Simulation summary

When a surface F atom (bonded to 2 Al; level with the surface's top heavy atom; one of 21 alike) of (0001) face of alpha-phase Al2O3, fluorinated to 15.3 bridging F per nm² is calculated with r²SCAN ΔSCF on r²SCAN+rVV10 geometries (remark: its lab check passed, but had no case like this), the binding energy Eb of the fluorine 1s level with respect to the vacuum level on a scale anchored to one measured peak is 693.02 eV.
We ran r²SCAN ΔSCF on r²SCAN+rVV10 geometries on an F atom (bonded to Hf; one of 3 alike) of intact adsorbed HfF4 on amorphous SiO2 after drying, with 1.4 free OH/nm² and exposed, strained Si centers (adsorbed at a surface density of 0.69 × 10¹⁴ per cm²) (remark: its lab check passed, but had no case like this; one small patch, and a learned potential made the glass; the surface is metastable, as it has a lower form; partly dissociated, with a bond stretched by over 18%; at best metastable, as a reacted form is lower) and found that its binding energy Eb of the fluorine 1s level with respect to the vacuum level of the surface without adsorbates (calibrated to one measured line) is 690.91 eV.